First-principles data

Compound; Case; Theory; Remark; Anharmonic wavenumber (Morse estimate) [cm-1]
(0001) surface of β-Si₃N₄ bearing 6.0 NH₂ and 6.0 NH per square nanometer; band of the symmetric N-H stretch of weakly hydrogen-bonded NH2 bonded to Si (3 modes per cell) at the reacting site before the step N-H* + Ru(EtCp)(dmpd) → N-Ru(EtCp)* + Hdmpd (dmpd = 2,4-dimethylpentadienyl), 1.5 nm² surface cell; r2SCAN+rVV10; "such values missed their lab check in r2SCAN+rVV10; rough for a hydrogen-bonded group"; 3339
(101) surface of α-cristobalite SiO₂ with 4.9 Q³ silanols/nm²; band of the O-H stretch of hydrogen-bonded OH bonded to Al and Si (one mode per cell) at the reacting site after the step O-SiMe3* + AlMe3 → O-AlMe2* + SiMe4 (earlier: SiMe3(NMe2) binds at O-H and loses NMe2 as HNMe2), 1.6 nm² surface cell; r2SCAN+rVV10; "such values missed their lab check in r2SCAN+rVV10; the product may have lower forms; rough for a hydrogen-bonded group"; 3322